the solution-phase Si-Si bond oxidation of Si(OH)₃-SiH₃ (Si cluster model, oxidizer: H₂O₂, solvent: water) (multistep oxidation in 1 M etchant with 3 extra explicit solvent waters) was studied in DLPNO-CCSD(T)/CBS//B3LYP-D4 plus ωB97M-V/SMD solvation (remark: this method missed its lab check), where its Gibbs energy barrier at 25 °C (largest rise from the reactants or any minimum reached first) equals 100.8 kJ/mol and its log10 of the Eyring rate per bond in s⁻¹ (25 °C, 1 mol/L of etchant) equals -4.9.